Calculated properties

PBEsol run on ordered Al0.25Ga0.75P [P-43m, No. 215] finished: lattice constant a = 5.447 Å, density = 3.700 g/cm³, mean distance to the nearest neighbour = 2.358 Å, mean distance from Ga to its 4 nearest neighbours = 2.358 Å
PBE run on Ba2HfZrO6 [Fm-3m], Sr substituting for Ba, 1 in 8 finished: lattice constant a = 8.422 Å, mean distance from the doped site to its 12 nearest neighbours = 2.950 Å, change in volume per atom = -0.541 %